Simulation summary

crystal	symmetry	case	theory	lowest optical phonon frequency at Γ (imaginary shown as negative) [1/cm]
lanthanum yttrium nitride (LaY4N5)	R-3m, No. 166	+2% biaxial strain in the (0001) plane, other dimensions held	PET-MAD-S 1.6 (machine-learned potential)	67.53
NiCu2Al3 intermetallic	P-3m1, No. 164	-	EAM (force field)	83.69
GaAl2AsSb2	P3m1, No. 156	-	GGA-PBE	44.25
Sc2CO5	Imm2, No. 44	-	SevenNet-l3i5+D3(BJ) (machine-learned potential)	-260.3
Na2H2PCl	Pm, No. 6	-	PET-OMat-S (machine-learned potential)	-2176
titanium orthosilicate	Cmmm, No. 65	+3% biaxial strain in the (001) plane	GGA-PBEsol	-112.5
YAlN2	R-3m	-	rev-vdW-DF2	159.5
WC-type molybdenum mononitride	-	+2.4% biaxial strain in the (0001) plane, other dimensions held	r²SCAN	434.9